Calculated properties

We ran optB88-vdW on Y$_{3}$Pd$_{2}$Sn$_{3}$ (10-10) [P-62m] (film 19.6 angstroms in thickness) (remark: doubtful: it includes the strain energy of another functional's geometry) and found that its surface energy γ is 1.32 J/m^2.
When the (100) surface of Ti2NiAl [I4/mmm] (4.1 Å film) is calculated with optPBE-vdW (remark: doubtful: it includes the strain energy of another functional's geometry), the surface energy γ is 1.79 J/m^2.
We ran optB88-vdW on Sr$_{2}$P (001) [Fd-3m] (film 12.5 angstroms in thickness) (remark: doubtful: it includes the strain energy of another functional's geometry) and found that its surface energy γ is 0.63 J/m^2.
We ran PET-OMAD-S (machine-learned potential) on the (0001) surface of Te [P3121] (7.9 Å film) (remark: doubtful) and found that its surface energy γ is 0.56 J/m^2.
When MgCu$_{2}$SiSe$_{4}$ (100) [I-42m] (film 5.7 angstroms in thickness) is calculated with GAM (remark: doubtful: it includes the strain energy of another functional's geometry), the surface energy γ is 0.27 J/m^2.
We ran r2SCAN meta-GGA on the (100) surface of Li2RaSnSe4 [I-42m] (7.1 Å film) and found that its surface energy γ is 0.36 J/m^2.
We ran r2SCAN meta-GGA on the (111) surface of Rb2WBr6 [Fm-3m] (6.0 Å film) and found that its surface energy γ is 0.09 J/m^2.
We ran r²SCAN+D3(BJ)-ATM+SOC on La$_{2}$PtAs$_{2}$ (10-10) [P6$_{3}$/mmc] (film 7.5 angstroms in thickness) (remark: doubtful: it includes the strain energy of another functional's geometry) and found that its surface energy γ is 1.44 J/m^2.